DFT results

1. BaMn(SO4)2 in R-3: r²SCAN+U and HSE06 ε(0) 8.2
2. K2 Pd3 S4 in No. 70: r2SCAN ε(0) 11.1
3. Ga1 Mg1 S4 Sc1 in No. 62: r2SCAN ε(0) 12.0
4. In1 O8 V3 in No. 1: r²SCAN+U and HSE06 ε(0) 15.2
5. Mo3 Se4 Te4 W1 in No. 156: r²SCAN and r²SCAN+rVV10 ε(0) 15.1
6. Mn5 O12 Ti1 in No. 12: r²SCAN+U+rVV10 and HSE06 ε(0) 17.5
7. O24 V1 Zr11 in No. 1: r²SCAN+U and HSE06 ε(0) 19.7
8. K3Nb3O6(BO3)2 in P31m: r2SCAN ε(0) 23.2
9. BeSeO3·H2O in P212121: r2SCAN ε(0) 5.5
10. K2S2 (potassium disulfide) in No. 189: r²SCAN and r²SCAN+rVV10 ε(0) 5.2
11. Cs2 I6 Li1 Sc1 in No. 164: r²SCAN and r²SCAN+rVV10 ε(0) 8.4
12. Ba2NCl in R-3m: r²SCAN and r²SCAN+rVV10 ε(0) 34.9
13. Ag2 Cr2 S6 Sb1 in No. 12: r²SCAN and HSE06 ε(0) 10.6
14. lisiguangite (BiCuPtS3): r2SCAN ε(0) 27.7
15. BeCdSi2P4 in I-4: r2SCAN ε(0) 11.2
16. SrAgF4 in C2/m: r²SCAN and HSE06 ε(0) 6.3